{"formula": "amorphous InGaZnO₄ cooled from the melt at 3 K/ps", "case": "O atom (bonded to 2 In, 1 Ga and 1 Zn; 2.56 Å from the defect) at interstitial H (charge -1; as H on metal; nearest metals Ga at 1.7 Å, Zn at 1.8 Å, Ga at 2.5 Å, In at 2.9 Å and In at 3.2 Å)", "xc": "HSE06 on r²SCAN geometries", "remark": "such values missed their lab check; a learned potential made the glass; usually not the lowest form at this charge", "quadrupole coupling C_Q of ¹⁷O [MHz]": -1.15}
{"formula": "amorphous 3:1:1 indium-gallium-zinc oxide", "case": "O atom (bonded to 2 In and 1 Ga; 3.37 Å from the defect) at an O vacancy (charge +2; the missing O was bonded to 4 In; nearest metals In at 2.4 Å, Ga at 2.4 Å, In at 2.6 Å, In at 2.7 Å and In at 2.7 Å)", "xc": "LAK on r²SCAN geometries", "remark": "such values missed their lab check; a learned potential made the glass; the structure isn't a minimum in HSE06", "quadrupole coupling C_Q of ¹⁷O [MHz]": 2.80}
{"formula": "In-Ga-O in the amorphous phase (In:Ga at. ratio 3:1)", "case": "O atom (of a hydroxyl; neighbours Ga at 1.92 Å (which has 5 O), In at 2.14 Å (6 O), In at 2.25 Å (6 O); H at 1.021 Å; 1.02 Å from the defect) at interstitial H (charge +1; as a hydroxyl; nearest metals Ga at 2.4 Å, In at 2.5 Å, Ga at 2.5 Å, In at 2.5 Å and In at 2.6 Å)", "xc": "HSE06 on r²SCAN geometries", "remark": "such values missed their lab check; a learned potential made the glass; the structure isn't a minimum in HSE06", "quadrupole coupling C_Q of ¹⁷O [MHz]": -3.69, "field-gradient asymmetry η": 0.17}
{"formula": "Ga₂O₃ (amorphous)", "case": "O atom (bonded to 3 Ga; 2.86 Å from the defect) at an O vacancy (charge 0; the missing O was bonded to 3 Ga; nearest metals Ga at 1.5 Å, Ga at 1.7 Å, Ga at 2.2 Å, Ga at 3.3 Å and Ga at 3.5 Å)", "xc": "r²SCAN", "remark": "such values missed their lab check; a learned potential made the glass", "quadrupole coupling C_Q of ¹⁷O [MHz]": 5.18, "field-gradient asymmetry η": 0.40}
{"formula": "amorphous 1:1:2 indium-gallium-zinc oxide", "case": "O atom (neighbours Ga at 1.92 Å (which has 5 O), Zn at 2.04 Å (4 O), Zn at 2.14 Å (4 O), In at 2.19 Å (6 O); 2.29 Å from the defect) at an O vacancy holding one H (charge +1; as H on metal; the missing O was bonded to 1 In, 1 Ga and 2 Zn; nearest metals Zn at 1.6 Å, In at 2.0 Å, Ga at 2.5 Å, Zn at 3.1 Å and Zn at 3.3 Å)", "xc": "LAK on r²SCAN geometries", "remark": "such values missed their lab check; a learned potential made the glass; includes a lasting rearrangement of the glass", "quadrupole coupling C_Q of ¹⁷O [MHz]": -1.81, "field-gradient asymmetry η": 0.27}
{"formula": "amorphous In-Ga-Zn oxide (In:Ga:Zn = 3:1:2)", "case": "O atom (bonded to 2 Ga and 1 Zn; 3.28 Å from the defect) at an O vacancy holding one H (charge +1; as H on metal; the missing O was bonded to 2 In and 1 Ga; nearest metals In at 2.0 Å, In at 2.4 Å, Ga at 2.4 Å, Ga at 3.2 Å and Zn at 3.5 Å)", "xc": "LAK on r²SCAN geometries", "remark": "such values missed their lab check; a learned potential made the glass", "quadrupole coupling C_Q of ¹⁷O [MHz]": 5.23}
{"formula": "In-Ga-O in the amorphous phase (In:Ga at. ratio 1:1)", "case": "O atom (bonded to 1 In and 2 Ga; 3.42 Å from the defect) (the higher in coupling of 2 such) at interstitial H (charge +1; as a hydroxyl; nearest metals In at 2.6 Å, In at 2.7 Å, In at 2.7 Å, In at 3.0 Å and Ga at 3.0 Å)", "xc": "LAK on r²SCAN geometries", "remark": "such values missed their lab check; a learned potential made the glass; includes a lasting rearrangement of the glass", "quadrupole coupling C_Q of ¹⁷O [MHz]": 6.13}
{"formula": "amorphous 2:2:1 indium-gallium-zinc oxide", "case": "O atom (bonded to 2 Ga and 1 Zn; to 2 Ga and 2 Zn without the defect; 1.62 Å from the defect) at interstitial H (charge -1; as a hydroxyl; nearest metals Zn at 2.3 Å, Zn at 2.4 Å, Ga at 2.7 Å, Zn at 2.7 Å and Ga at 2.7 Å)", "xc": "HSE06 on r²SCAN geometries", "remark": "such values missed their lab check; a learned potential made the glass; the structure isn't a minimum in HSE06; metals trap two of the electrons, and in HSE06 such forms are almost never as stable as charge +1; the sign means little, as η is near 1", "quadrupole coupling C_Q of ¹⁷O [MHz]": -3.74}